Q: What does r2SCAN+rVV10 give for one He atom in organosilicate glass (SiCOH) with one methyl group to three Si (modelled as Si30C10O55H30) (at one cell's lowest site, centred 2.87 Å from the nearest atom of the undisturbed glass, closest contact He to H 2.88 Å, at rest) (remark: the glass is a bond-switching model)?
A: The guest harm. vib. freq. (highest, glass fixed) is 100 cm⁻¹ and the 2nd largest harmonic wavenumber of the guest species with the host immobilized is 80 cm⁻¹.

Q: What does r2SCAN+rVV10 give for one CH4 molecule in borophosphosilicate glass with three B and two P to 14 Si (modelled as Si28B6P4O75) (at one cell's lowest site, centred 2.88 Å from the nearest atom of the undisturbed glass, closest contact H to O 2.61 Å, at rest) (remark: the glass is a bond-switching model)?
A: The 13th highest harmonic frequency of the guest (host atoms fixed) is 150 cm⁻¹, the 14th highest harmonic frequency of the guest (host atoms fixed) is 140 cm⁻¹ and the 15th highest harmonic frequency of the guest (host atoms fixed) is 90 cm⁻¹.

Task: estimate the r2SCAN+rVV10 result for one CH4 molecule in hydrogenated amorphous SiC with 42 atomic percent hydrogen (simulated as Si40C44H60) (at rest in the lowest-energy site of one cell, centered 2.2 Å from the nearest atom of the pristine glass, shortest H–H contact 1.89 Å) (remark: the glass is a bond-switching model).
Answer: 7th highest harmonic frequency of the guest (host atoms fixed) 1330 cm⁻¹, 8th highest harmonic frequency of the guest (host atoms fixed) 1320 cm⁻¹, 9th highest harmonic frequency of the guest (host atoms fixed) 1310 cm⁻¹, 10th highest harmonic frequency of the guest (host atoms fixed) 330 cm⁻¹, 11th highest harmonic frequency of the guest (host atoms fixed) 310 cm⁻¹ and 12th highest harmonic frequency of the guest (host atoms fixed) 310 cm⁻¹

Task: estimate the r2SCAN+rVV10 result for one NO molecule in glassy SiO2 (at the TS, bottleneck of one cell, ring = 7 Si + 7 O, d(bottleneck center–nearest atom) = 2.22 Å in the unperturbed host, guest–host d_min = 2.51 Å for N···O) (remark: a learned potential made the glass; the search can miss sites where the gas takes an electron or reacts).
Answer: guest harm. vib. freq. (highest, glass fixed) 1980 cm⁻¹, 2nd largest harmonic wavenumber of the guest species with the host immobilized 260 cm⁻¹, 3rd highest harmonic frequency from the guest-only partial Hessian 220 cm⁻¹, 4th highest harmonic frequency of the guest (host atoms fixed) 150 cm⁻¹ and 5th highest harmonic frequency of the guest (host atoms fixed) 120 cm⁻¹

Task: estimate the r2SCAN+rVV10 result for one H2 molecule in amorphous Si40O70 cell representing SiOₓ at x = 1.75 (at the TS, bottleneck of one cell, ring = 8 Si + 7 O, d(bottleneck center–nearest atom) = 2.19 Å in the unperturbed host, guest–host d_min = 2.22 Å for H···O) (remark: the glass is a bond-switching model).
Answer: guest harm. vib. freq. (highest, glass fixed) 4490 cm⁻¹, 2nd largest harmonic wavenumber of the guest species with the host immobilized 640 cm⁻¹, 3rd highest harmonic frequency from the guest-only partial Hessian 570 cm⁻¹, 4th highest harmonic frequency of the guest (host atoms fixed) 340 cm⁻¹ and 5th highest harmonic frequency of the guest (host atoms fixed) 190 cm⁻¹

Q: What does r2SCAN+rVV10 give for one Ne atom in glassy Nb2O5 (static structure, most stable location in one simulation box, center-to-nearest-atom distance in undisturbed glass: 2.89 Å, shortest contact: Ne···O 2.91 Å) (remark: a learned potential made the glass)?
A: The guest harm. vib. freq. (highest, glass fixed) is 90 cm⁻¹, the 2nd largest harmonic wavenumber of the guest species with the host immobilized is 60 cm⁻¹ and the 3rd highest harmonic frequency from the guest-only partial Hessian is 30 cm⁻¹.

Task: estimate the r2SCAN+rVV10 result for one Ar atom in glassy HfO2 (static structure, most stable location in one simulation box, center-to-nearest-atom distance in undisturbed glass: 2.48 Å, shortest contact: Ar···O 2.66 Å) (remark: a learned potential made the glass).
Answer: guest harm. vib. freq. (highest, glass fixed) 230 cm⁻¹, 2nd largest harmonic wavenumber of the guest species with the host immobilized 170 cm⁻¹ and 3rd highest harmonic frequency from the guest-only partial Hessian 120 cm⁻¹

Task: estimate the r2SCAN+rVV10 result for one Ne atom in a-Si:H with 10 at.% H (H12Si108 model) (static structure, most stable location in one simulation box, center-to-nearest-atom distance in undisturbed glass: 2.24 Å, shortest contact: Ne···H 2.36 Å) (remark: a learned potential made the glass).
Answer: guest harm. vib. freq. (highest, glass fixed) 140 cm⁻¹, 2nd largest harmonic wavenumber of the guest species with the host immobilized 70 cm⁻¹ and 3rd highest harmonic frequency from the guest-only partial Hessian 60 cm⁻¹

Task: estimate the r2SCAN+rVV10 result for one CH4 molecule in hydrogen-containing amorphous carbon (36 at.% H, cell formula C96H54) (at the transition state in the bottleneck of one cell, centered 1.52 Å from the nearest atom of the unperturbed glass, shortest contact H···H 1.38 Å) (remark: the glass is a bond-switching model).
Answer: 7th highest harmonic frequency of the guest (host atoms fixed) 1400 cm⁻¹, 8th highest harmonic frequency of the guest (host atoms fixed) 1360 cm⁻¹, 9th highest harmonic frequency of the guest (host atoms fixed) 1330 cm⁻¹, 10th highest harmonic frequency of the guest (host atoms fixed) 730 cm⁻¹, 11th highest harmonic frequency of the guest (host atoms fixed) 640 cm⁻¹ and 12th highest harmonic frequency of the guest (host atoms fixed) 560 cm⁻¹

Task: estimate the r2SCAN+rVV10 result for one Ne atom in glassy HfSiO4 (static structure, most stable location in one simulation box, center-to-nearest-atom distance in undisturbed glass: 3.04 Å, shortest contact: Ne···O 3.05 Å) (remark: a learned potential made the glass).
Answer: guest harm. vib. freq. (highest, glass fixed) 60 cm⁻¹ and 2nd largest harmonic wavenumber of the guest species with the host immobilized 60 cm⁻¹

Task: estimate the r2SCAN+rVV10 result for one H2O molecule in amorphous SiO2 with one OH group to six Si (modelled as Si36O75H6) (at one cell's lowest site, centred 1.99 Å from the nearest atom of the undisturbed glass, closest contact O to H 1.74 Å, at rest) (remark: the glass is a bond-switching model).
Answer: guest harm. vib. freq. (highest, glass fixed) 3740 cm⁻¹, 2nd largest harmonic wavenumber of the guest species with the host immobilized 3570 cm⁻¹, 3rd highest harmonic frequency from the guest-only partial Hessian 1640 cm⁻¹, 4th highest harmonic frequency of the guest (host atoms fixed) 720 cm⁻¹, 5th highest harmonic frequency of the guest (host atoms fixed) 560 cm⁻¹ and 6th highest harmonic frequency of the guest (host atoms fixed) 430 cm⁻¹

Task: estimate the r2SCAN+rVV10 result for one NH3 molecule in amorphous SiBCN (hydrogen content 8 at.%, cell composition Si28B24N54C8H10) (at the saddle point in the ring of 3 Si, 4 B, 1 C and 6 N atoms forming one cell's bottleneck, centered 1.67 Å from the closest atom of the undeformed glass, with a closest contact of 1.84 Å between H and N) (remark: the glass is a bond-switching model; for the intact gas, which may also react with the glass; a lower path may be missing).
Answer: 7th highest harmonic frequency of the guest (host atoms fixed) 650 cm⁻¹, 8th highest harmonic frequency of the guest (host atoms fixed) 580 cm⁻¹, 9th highest harmonic frequency of the guest (host atoms fixed) 460 cm⁻¹, 10th highest harmonic frequency of the guest (host atoms fixed) 410 cm⁻¹ and 11th highest harmonic frequency of the guest (host atoms fixed) 310 cm⁻¹

Q: What does r2SCAN+rVV10 give for one CH4 molecule in glassy Si4O5N2 (static structure, most stable location in one simulation box, center-to-nearest-atom distance in undisturbed glass: 3.24 Å, shortest contact: H···O 2.46 Å) (remark: a learned potential made the glass)?
A: The 13th highest harmonic frequency of the guest (host atoms fixed) is 130 cm⁻¹, the 14th highest harmonic frequency of the guest (host atoms fixed) is 110 cm⁻¹ and the 15th highest harmonic frequency of the guest (host atoms fixed) is 80 cm⁻¹.

Task: estimate the r2SCAN+rVV10 result for one H2 molecule in amorphous Si3N4 (at one cell's bottleneck, centred 1.76 Å from the nearest atom of the undisturbed glass, closest contact H to N 1.89 Å, at the transition state) (remark: a learned potential made the glass; for the intact gas, which may also react with the glass; the gas reacts beyond the saddle).
Answer: guest harm. vib. freq. (highest, glass fixed) 4210 cm⁻¹, 2nd largest harmonic wavenumber of the guest species with the host immobilized 1380 cm⁻¹, 3rd highest harmonic frequency from the guest-only partial Hessian 1190 cm⁻¹, 4th highest harmonic frequency of the guest (host atoms fixed) 1010 cm⁻¹ and 5th highest harmonic frequency of the guest (host atoms fixed) 830 cm⁻¹

Task: estimate the r2SCAN+rVV10 result for one NO molecule in hydrogenated amorphous silicon nitride (SiN:H) with 20% H (modelled as Si44N62H26) (at one cell's bottleneck, in a ring of 8 Si and 8 N atoms, centred 1.18 Å from the nearest atom of the undisturbed glass, closest contact N to N 1.94 Å, at the transition state) (remark: the glass is a bond-switching model; the search can miss sites where the gas takes an electron or reacts; for the intact gas, which may also react with the glass; the gas is partly an ion, which semilocal DFT favours).
Answer: guest harm. vib. freq. (highest, glass fixed) 1670 cm⁻¹, 2nd largest harmonic wavenumber of the guest species with the host immobilized 490 cm⁻¹, 3rd highest harmonic frequency from the guest-only partial Hessian 300 cm⁻¹, 4th highest harmonic frequency of the guest (host atoms fixed) 270 cm⁻¹ and 5th highest harmonic frequency of the guest (host atoms fixed) 240 cm⁻¹

Q: What does r2SCAN+rVV10 give for one CO molecule in CH2-bridged OSG (SiCOH) with CH2 at 25% of the bridging sites (modeled as Si32C16O48H32) (at one cell's bottleneck, in a ring of 7 Si, 1 C and 6 O atoms, centred 2.02 Å from the nearest atom of the undisturbed glass, closest contact O to H 2.13 Å, at the transition state) (remark: the glass is a bond-switching model)?
A: The guest harm. vib. freq. (highest, glass fixed) is 2170 cm⁻¹, the 2nd largest harmonic wavenumber of the guest species with the host immobilized is 280 cm⁻¹, the 3rd highest harmonic frequency from the guest-only partial Hessian is 250 cm⁻¹, the 4th highest harmonic frequency of the guest (host atoms fixed) is 210 cm⁻¹ and the 5th highest harmonic frequency of the guest (host atoms fixed) is 150 cm⁻¹.

Task: estimate the r2SCAN+rVV10 result for one H2O molecule in amorphous Si44O66 cell representing SiOₓ at x = 1.5 (at the TS, bottleneck of one cell, ring = 7 Si + 6 O, d(bottleneck center–nearest atom) = 1.92 Å in the unperturbed host, guest–host d_min = 1.60 Å for H···O) (remark: the glass is a bond-switching model).
Answer: 7th highest harmonic frequency of the guest (host atoms fixed) 370 cm⁻¹ and 8th highest harmonic frequency of the guest (host atoms fixed) 260 cm⁻¹

Task: estimate the r2SCAN+rVV10 result for one NH3 molecule in organosilica glass (SiCOH) with Si:CH3 = 3:2 (model composition Si27C18O45H54) (at the transition state in the bottleneck of one cell, centered 2.18 Å from the nearest atom of the unperturbed glass, shortest contact H···H 2.12 Å) (remark: the glass is a bond-switching model).
Answer: 7th highest harmonic frequency of the guest (host atoms fixed) 270 cm⁻¹, 8th highest harmonic frequency of the guest (host atoms fixed) 210 cm⁻¹, 9th highest harmonic frequency of the guest (host atoms fixed) 170 cm⁻¹, 10th highest harmonic frequency of the guest (host atoms fixed) 160 cm⁻¹ and 11th highest harmonic frequency of the guest (host atoms fixed) 120 cm⁻¹

Task: estimate the r2SCAN+rVV10 result for one He atom in amorphous InGaZnO4 (at one cell's lowest site, centred 2.27 Å from the nearest atom of the undisturbed glass, closest contact He to Ga 2.31 Å, at rest) (remark: a learned potential made the glass).
Answer: guest harm. vib. freq. (highest, glass fixed) 430 cm⁻¹, 2nd largest harmonic wavenumber of the guest species with the host immobilized 250 cm⁻¹ and 3rd highest harmonic frequency from the guest-only partial Hessian 200 cm⁻¹

Task: estimate the r2SCAN+rVV10 result for one HCl molecule in amorphous sp²-bonded BN (at one cell's lowest site, centred 3.07 Å from the nearest atom of the undisturbed glass, closest contact H to N 1.77 Å, at rest) (remark: the glass is a bond-switching model; for the intact gas, which may also react with the glass).
Answer: guest harm. vib. freq. (highest, glass fixed) 1940 cm⁻¹, 2nd largest harmonic wavenumber of the guest species with the host immobilized 800 cm⁻¹, 3rd highest harmonic frequency from the guest-only partial Hessian 760 cm⁻¹, 4th highest harmonic frequency of the guest (host atoms fixed) 150 cm⁻¹, 5th highest harmonic frequency of the guest (host atoms fixed) 130 cm⁻¹ and 6th highest harmonic frequency of the guest (host atoms fixed) 60 cm⁻¹

Task: estimate the r2SCAN+rVV10 result for one H2O molecule in a-SiCN:H with 39 at.% H (modeled as Si36N22C28H54) (single-cell bottleneck, center-to-nearest-atom distance 1.24 Å in the pristine glass, closest approach 1.76 Å between H and N, evaluated at the transition state) (remark: the glass is a bond-switching model; for the intact gas, which may also react with the glass).
Answer: 7th highest harmonic frequency of the guest (host atoms fixed) 310 cm⁻¹ and 8th highest harmonic frequency of the guest (host atoms fixed) 210 cm⁻¹

Task: estimate the r2SCAN+rVV10 result for one Ne atom in glassy ZrO2 (static structure, most stable location in one simulation box, center-to-nearest-atom distance in undisturbed glass: 2.32 Å, shortest contact: Ne···O 2.48 Å) (remark: a learned potential made the glass).
Answer: guest harm. vib. freq. (highest, glass fixed) 250 cm⁻¹, 2nd largest harmonic wavenumber of the guest species with the host immobilized 170 cm⁻¹ and 3rd highest harmonic frequency from the guest-only partial Hessian 110 cm⁻¹

Task: estimate the r2SCAN+rVV10 result for one Ne atom in organosilicate glass (SiCOH) with one methyl group to each Si (modelled as Si22C22O33H66) (at one cell's lowest site, centred 2.37 Å from the nearest atom of the undisturbed glass, closest contact Ne to H 2.54 Å, at rest) (remark: the glass is a bond-switching model).
Answer: guest harm. vib. freq. (highest, glass fixed) 70 cm⁻¹, 2nd largest harmonic wavenumber of the guest species with the host immobilized 50 cm⁻¹ and 3rd highest harmonic frequency from the guest-only partial Hessian 40 cm⁻¹

Task: estimate the r2SCAN+rVV10 result for one triplet O2 molecule in hydrogenated amorphous silicon carbonitride (SiCN:H) with 21% H (modelled as Si46N32C26H28) (at one cell's lowest site, centred 2.54 Å from the nearest atom of the undisturbed glass, closest contact O to H 2.47 Å, at rest) (remark: the glass is a bond-switching model; the search can miss sites where the gas takes an electron or reacts; for the intact gas, which may also react with the glass).
Answer: guest harm. vib. freq. (highest, glass fixed) 1610 cm⁻¹, 2nd largest harmonic wavenumber of the guest species with the host immobilized 80 cm⁻¹, 3rd highest harmonic frequency from the guest-only partial Hessian 60 cm⁻¹, 4th highest harmonic frequency of the guest (host atoms fixed) 60 cm⁻¹, 5th highest harmonic frequency of the guest (host atoms fixed) 40 cm⁻¹ and 6th highest harmonic frequency of the guest (host atoms fixed) 30 cm⁻¹